{"formula": "α-cristobalite SiO2(101) with 4.9 single silanols per nm²", "case": "band of the antisymmetric C-H stretch of CH3 bonded to N (the higher in wavenumber of 2 such; 6 modes per cell) at the reacting site after the step O-H* + SiMe2(NMe2)2 → O-SiMe(NMe2)2* + CH4, 1.6 nm² cell", "xc": "PBEsol", "remark": "not checked against measurements; the product may have lower forms; rough, from few k-points", "infrared intensity per cell, sum of the two in-plane polarizations [km/mol]": 90}
{"formula": "(2×1) reconstruction of clean Si(001)", "case": "band of the Si-P stretch of PH2 bonded to Si (mixed with the skeletal bend at Si bonded to C, P and two Si; skeletal bend at CH bonded to three Si; one mode per cell) at the reacting site after the step PH3(g) → PH2* + H* (at the two atoms of one dimer (bare Si and bare C)), in-plane cell area of 2.4 nm²", "xc": "PBEsol", "remark": "not checked against measurements; the product may have lower forms; less sure, as it couples to atoms that were held; rough, from few k-points", "infrared intensity per cell, sum of the two in-plane polarizations [km/mol]": 34}